ordered Au2PbAs0.5PSb0.5 (space group Cm)
functional: PET-MAD-S 1.6 (machine-learned potential)
enthalpy of formation: -0.03 eV per atom

LaFeSi (space group P4/nmm)
functional: revPBE
remark: doubtful: it includes the strain energy of another functional's geometry
enthalpy of formation: -0.54 eV per atom

Pb4SSe2Te (space group Pmmm)
functional: PET-OMat-S (machine-learned potential)
enthalpy of formation: -0.51 eV per atom

InGaNSb (space group P3m1)
functional: PBE+D4
enthalpy of formation: 0.10 eV per atom